Q: What does DFT (r2SCAN) give for S on O's site in monoclinic HfO2 in P21/c (threefold O site, neutral, S relaxed off the site)?
A: The on-site IFC of S (softest axis) is 6.8 eV/Å², the intermediate principal value of the onsite force-constant tensor Φii of the sulfur atom is 12.9 eV/Å² and the on-site spring constant k_max of sulfur in the direction of greatest stiffness is 32.1 eV/Å².

Task: estimate the hybrid DFT (HSE06) result for As-site S in cubic boron arsenide in F-43m (charge state +1).
Answer: isotropic on-site force constant of S 16.2 eV/Å²